Calculated properties

When Pm-3m TiIr3(111) on Pm-3m ZrRh3(111) is calculated with r2SCAN+rVV10, the work per unit area to separate the interface into two free surfaces is 5.65 J/m², the shortest nearest-neighbor distance across the interface is 2.70 Å and the ΔΦ (film relative to the substrate) is 0.498 eV.